Simulation summary

[rev-vdW-DF2] MoO(CH₂CHCH₂)* on Mo(321): Mo-O bond length within the adsorbate = 2.03 Å